DFT results

Compound, Symmetry, System, Theory, Remark, Result
SrTiN2, P4/nmm, Cr on Ti's site, HSE06, further charges may be stable, (1+/0) level relative to the valence band maximum 1.43 eV; (1+/0) level's depth below the conduction band minimum 0.53 eV
C7Y4, "P2_1/c, monoclinic", "Y vacancy, reduced coordinates (0.12, 0.04, 0.38), position 4e", r²SCAN with HSE06 band edges, -, (0/1-) level relative to the valence band maximum 0.01 eV; (0/1-) level's depth below the conduction band minimum 1.18 eV; (1-/2-) level relative to the valence band maximum 0.03 eV; (1-/2-) level's depth below the conduction band minimum 1.15 eV; (2-/3-) level relative to the valence band maximum 0.07 eV; (2-/3-) level's depth below the conduction band minimum 1.11 eV